* amorphous SiO2 with one OH group to six Si (modelled as Si36O75H6), reaction Si-OH + HBr → Si-Br + H2O of one molecule with one Si-OH bond, at one 1.61 Å bond picked for a low transition state, with the attacked Si bonded to 4 O, and the leaving O to 1 H and 1 Si at an angle of 125° to the bond: r2SCAN on r2SCAN+rVV10 geometries (remark: barely checked against measurements; the glass is a bond-switching model; probably about 0.2 eV too low, to judge by coupled cluster on molecules; the highest of 2 saddles) transition state energy ETS (referenced to the free gas and pristine glass) 0.93 eV, ETS − E(lowest state of the molecule beside the bond) 0.79 eV
* argutite (germanium(IV) oxide), substitutional vanadium on the Ge site, charge 0, spin 1/2, about D2h symmetry, nucleus: O with 3 Ge at 1.88 to 1.91 Å, 3.34 Å from the atom with the most spin, mean of 4 alike: PBEsol on HSE06 geometries ¹⁷O isotropic hyperfine coupling constant -0.76 MHz, anisotropic part b of the ¹⁷O hyperfine interaction (A∥ = a_iso + 2b) -0.22 MHz, electric quadrupole interaction constant eQV_zz/h of O-17 7.82 MHz, Voronoi atomic spin population ρ 0.001 electrons
* hafnon (hafnium(IV) silicate), substitutional La on the Hf site, charge 0, spin 1/2, about C1 symmetry, nucleus: O with 1 Si at 1.64 Å and 2 Hf at 2.12 to 2.27 Å, 2.7 Å from the atom with the most spin: PBEsol on HSE06 geometries (remark: the defect's images may have set the spin's place) ¹⁷O isotropic hyperfine coupling constant -4.43 MHz, anisotropic part b of the ¹⁷O hyperfine interaction (A∥ = a_iso + 2b) -2.43 MHz, electric quadrupole interaction constant eQV_zz/h of O-17 3.06 MHz, Voronoi atomic spin population ρ 0.014 electrons
* polar orthorhombic hafnium(IV) oxide (Pca21), substitutional Co on the Hf site, with the pure elements as reservoirs: r2SCAN with HSE06 band edges (remark: not checked against measurements) formation energy (EF = Eg/2) 7.71 eV, preferred defect charge q with the electron chemical potential at mid-gap -2 e
* c-elemental silicon, Ru at an interstitial site, neutral, 2 unpaired electrons: PBEsol (partly with r2SCAN force constants) + T-matrix and Boltzmann transport (remark: the same calculation in r2SCAN missed its lab check; leaves out scattering by the defect's spin or reorientation; rough, as it's largely extrapolated to long waves; from a small supercell, whose images affect the defect strongly) lattice thermal conductivity (LTC) with 1 × 10^21 defects/cm^3 at T = 300 K 20.2 W m⁻¹ K⁻¹
* a-SnO2, one H2 molecule, at one cell's lowest site, centred 2.42 Å from the nearest atom of the undisturbed glass, closest contact H to O 2.08 Å, at rest: r2SCAN+rVV10 (remark: a learned potential made the glass; for the intact gas, which may also react with the glass) atoms-in-molecules (AIM) net molecular charge 0.00 e, molecular bond length 0.751 Å, max. glass-atom displacement 0.10 Å, energy cost of deforming the glass 0.04 eV
* bare rutile TiO2(110), reaction InMe3 → InMe2* + Me* (dissociative adsorption), 1.15 nm² cell: r2SCAN+rVV10 (remark: this method missed its lab check on barriers; sensitive to the slab's thickness) Ea (relative to the adsorbed state) 0.11 eV, saddle-point energy relative to the separated reactants -0.93 eV, reverse barrier 0.37 eV, max(Ej − Ei) over all states i and later states j of the reaction path 0.11 eV
* hydrogen-passivated germanium (001) surface with 2×1 periodicity, reaction SiCl4(g) + H* → SiCl3* + HCl(g) (exchange with a surface group; the two bonds swap partners) at a surface Sn atom next to Ge, 2.56 nm² cell: rev-vdW-DF2//r2SCAN+rVV10 (remark: not checked against measurements) overall reaction energy, from separated reactants to separated products 0.16 eV
* perovskite (SrZrO3)_8 cell with 1 H inserted interstitially and Ga occupying 1 of the Zr positions, lowest arrangement found, stress-free, space group P1, pseudocubic axes a ≤ b ≤ c: DFT (PBEsol) (remark: the same calculation in r2SCAN+rVV10 missed its lab check; the cell is polar, so this may be a frozen ferroelectric's response) soft phonon frequency for polarization along a 197 cm-1, frequency of the soft mode polarized along b 194 cm-1, frequency of the soft mode polarized along c 116 cm-1, Δε_soft/ε_ion along a 0.11, soft-mode fraction of the ionic dielectric tensor component ε_ion,bb 0.15, relative contribution of the soft mode to the lattice dielectric constant along c 0.11
* Pt thermal ALD on the Pt(111) surface with Pt(acac)2 as the precursor and NH3 as the co-reactant, doses: 10 Pa for 2 s then 100 Pa for 10 s, with 5 s purges, acac: acetylacetonate: a mean-field microkinetic model on optB88-vdW//rev-vdW-DF2 (worse than guessing on published processes) (remark: this model missed its lab check; the model has no sink for the precursor's carbon, so any that stays limits growth; self-limited growth, with solid C favoured) net number of Pt atoms deposited per unit area per cycle at 300 °C 2.5 atoms/nm²
* interstitial O in amorphous Ga-Zn oxide (Ga:Zn = 1:2), at a site where it rests at charge 0 as a peroxide ion, with O bonded to Ga at 1.97 Å, Zn at 2.29 Å, and O bonded to Zn at 2.05 Å, Ga at 2.11 Å, Zn at 2.21 Å: r2SCAN meta-GGA (remark: a learned potential made the glass; not checked against measurements, and a related check on crystals missed; the RPA puts such levels lower in energy; one site in one model) (0/2−) level's depth below the conduction band minimum 0.87 eV
* non-crystalline Ga-Zn oxide of metal composition Ga:Zn = 2:1, O atom (bonded to 3 Ga and 1 Zn at 1.84 to 2.37 Å), defect-free, quenched sample 3: HSE06 on r2SCAN geometries (remark: such values missed their lab check; a learned potential made the glass) ¹⁷O quadrupole coupling constant (C_Q) 5.18 MHz